Calculated properties

[AM05] LaSb2 (No. 129): theoretical band-gap energy = 0.0 eV [lab value: LaSb2 (Cmce): band gap 0 eV (a metal, no gap)]
[GLLB-SC] Cd8Mg2S6Se3Te (No. 6): theoretical band-gap energy = 1.8 eV
[HSE06] Ca3Nb2O8 (No. 166): theoretical band-gap energy = 5.8 eV
[HSE06] Ti2HfMoC4 (C2/m): theoretical band-gap energy = 0.0 eV
[optB88-vdW] Mo3NbSe7Te (No. 156): theoretical band-gap energy = 0.0 eV
[HSE06@PBE] orthorhombic GeSr2, in the Sr2Si lattice: theoretical band-gap energy = 0.8 eV
[HSE06] CuIO2Sr2 (No. 166): theoretical band-gap energy = 4.1 eV
[HSE06] AsBi2In8P3 (No. 6): theoretical band-gap energy = 0.0 eV
[HSE06] AlB2-type B2Ta (No. 191), uniaxial strain ∥ [0001]: -0.5%: theoretical band-gap energy = 0.0 eV [lab value: unstrained B2Ta (P6/mmm): band gap 0 eV (metallic, no gap)]
[WC] KIrO2 (P-3m1): theoretical band-gap energy = 1.6 eV
[HSEsol] MnSbS2Br (C2/m), -1% biaxial strain in the (001) plane: theoretical band-gap energy = 2.0 eV
[r2SCAN+D3(BJ)] C4H12F4O2Se2Sn2 (P-1), at 1 GPa: theoretical band-gap energy = 3.9 eV
[vdW-DF2] Cu2HfIn2Ni2Ti (No. 115), 100% unlike-species pairs, P-4m2 ordering: theoretical band-gap energy = 0.0 eV
[HSE06] AlAsIn2P2 (No. 156): theoretical band-gap energy = 1.4 eV
[HSE06] In5Ni (No. 140): theoretical band-gap energy = 0.0 eV
[PBEsol] LiZnCdGaSe4 (I-4): theoretical band-gap energy = 1.5 eV
[PBEsol] Cd3S4SeZn2 (No. 44): theoretical band-gap energy = 0.0 eV
[LDA] CaCoGa2Ni (No. 131): theoretical band-gap energy = 0.0 eV
[WC] HfN4Zr3 (No. 12): theoretical band-gap energy = 0.0 eV
[BEEF-vdW] C2CdNiO6 (No. 148): theoretical band-gap energy = 1.8 eV
[N12] AlCa2CrF10 (No. 2): theoretical band-gap energy = 2.0 eV
[AM05] T′-type La3Ni2O6, (001) plane strained biaxially by +2.4%: theoretical band-gap energy = 0.0 eV
[PBE0] antifluorite Li2Se: theoretical band-gap energy = 4.5 eV
[HSE06] AgI6Na (No. 2), (001) plane strained biaxially by +0.75%: theoretical band-gap energy = 0.9 eV